Computed values

| Formula | Space group | Case | Theory | Computed electronic gap between occupied and empty levels [eV] |
|---|---|---|---|---|
| Ga₇NiSb₈ | Fmm2, No. 42 | close pair | HSE06 | 0.000 |
| ordered Si₀.₅Ge₀.₅ | P2₁/m, No. 11 | Ge-site As (next to 1 Ge and 3 Si), 25% As | PBEsol | 0.000 |